Computed values

Calculations on a (100) slab of CsCaMnCl6 (C2, monoclinic) (thickness t = 6.9 Å) with DFT-HSE06 yield an ionization potential of 8.04 eV.